First-principles data

With GLLB-SC, we obtain for a freestanding sheet of GaSnSbS4 a CBM effective mass of 0.64 m0. Calculations on Cs2LiVS4 (No. 70) with PBE yield a CBM effective mass of 1.70 m0. Calculations on Ba2SnTiO6 (Fm-3m) with HSE06 yield a calculated minimum vertical band gap of 4.254 eV. Calculations on MnCo2 (P-3m1) with PBE yield a mean density of states in a window of roughly ±0.2 eV centred on EF of 1.565 states/eV per atom and an average Fermi velocity of 2.823 10⁵ m/s. Calculations on ScTaPd2Sn2 (No. 160) with GW (G0W0@PBEsol) yield a calculated minimum vertical band gap of 1.403 eV. Calculations on Si3GeSn2 (No. 44) (+1% biaxial strain in the (001) plane) with GFN1-xTB (tight binding) yield an atomic volume of 25.7 Å³/atom. With PBEsol, we obtain for ZrTiS4 (P21/m) an atomic volume of 18.3 Å³/atom. With PET-MAD-S 1.6+D3(BJ) (machine-learned potential), we obtain for ordered Ga0.8Al0.2As (No. 82) a bulk modulus of 68 GPa.